First-principles data

| Compound | System | Functional | Remark | IR band intensity per simulation cell (electric field along the surface normal) [km/mol] |
|---|---|---|---|---|
| hydroxyl-covered (0001) face of alpha-Al2O3 with 15.3 bridged OH groups/nm² | band of the antisymmetric C-H stretch of CH3 bonded to C (4 modes per cell) at the reacting site after the step Ru(dmbd)(CO)3 → Ru(dmbd)(CO)2* + CO (dmbd = 2,3-dimethylbutadiene), 1.4 nm² cell | r²SCAN+rVV10 | not checked against measurements; the product may have lower forms | 6.8 |
| SiO2(101) (α-cristobalite, 4.9 single silanols/nm²) | band of the skeletal bend at CH bonded to two C and Hf (the 2nd highest in wavenumber of 3 such; one mode per cell) at the reacting site after the step O-H* + Hf(MeCp)2Me(OMe) → O-Hf(MeCp)Me(OMe)* + MeCpH, 1.6 nm² cell | PBEsol | not checked against measurements; the product may have lower forms | 0.3 |
| β-Si3N4(0001) surface terminated with 6.0 NH2 and 6.0 NH per nm² | band of the bend of CH bonded to two C and Hf (the 5th highest in wavenumber of 5 such; 5 modes per cell) at the reacting site after the step N-H* + Hf(MeCp)2Me(OMe) → N-Hf(MeCp)2(OMe)* + CH4, 1.5 nm² cell | rev-vdW-DF2 | not checked against measurements; the product may have lower forms | 23 |
| otherwise H-covered Si(111) | band of the umbrella of GeH3 bonded to Si (one mode per cell) at the reacting site after the step GeH4(g) → GeH3* + H* (at two neighbouring top atoms (bare Si and bare Si)), 1.2 nm² cell | r²SCAN+rVV10 | not checked against measurements; the product may have lower forms | 85 |
| amorphous InGaZnO4 with 6.9 OH/nm² | band of the Si-O stretch of O bonded to Ga and Si (mixed with the scissor of SiH2 bonded to two O; one mode per cell) at the reacting site after the step O-SiH3* + H2O → O-SiH2(OH)* + H2 (earlier: SiH3(NiPr2) binds at O-H and loses NiPr2 as HNiPr2), 1.2 nm² cell | rev-vdW-DF2 | not checked against measurements; one small patch, and a learned potential made the glass; the product may have lower forms | 3.5 |
| clean (0001) surface of ruthenium | band of the W-C stretch of C bonded to O and W (mixed with the skeletal bend at C bonded to O and Ru; 2 modes per cell) at the reacting site after the step W(CO)5* → W(CO)4* + CO* (earlier: W(CO)6 dissociates at its bond to CO), 1.0 nm² cell | r²SCAN+rVV10 | not checked against measurements; the product may have lower forms | 4.9 |